DFT-r2SCAN gives Ni-site Si at the (011) twin boundary in NiSi (MnP structure type) (substituting on the most compressed Ni site, one antisite atom per 0.66 nm²) (remark: not checked against measurements) an E_seg relative to a substitutional site in bulk NiSi (negative if bound) of -0.25 eV.

r²SCAN+rVV10 gives Ni substituting for Si at the coincidence interface of Pnma NiSi(010) with two sheets of graphene (substituting for Si 1.4 Å from the interface plane, one antisite atom per 1.13 nm², matched at 4:21 surface cells, rotated by 12.6°, graphene strained by 2.4% and 1%) (remark: not checked against measurements; an idealized interface, with no sites tried inside the graphene) an E_seg relative to a substitutional site in bulk NiSi (negative if bound) of -1.32 eV.

DFT-r2SCAN predicts that Cl substituting for Ni at the coincidence interface of Pnma NiSi(010) with Ta-terminated WC-type TaN(0001) (most compressed Ni site substituted (one solute per 1.42 nm²), 5:19 commensurate cells, misorientation 7.4°, TaN strains 3.5% and -3%) (remark: not checked against measurements; an idealized interface, with no sites tried inside the TaN; the solute relaxes over 1 Å off that site) has an E_seg relative to a substitutional site in bulk NiSi (negative if bound) of -2.89 eV.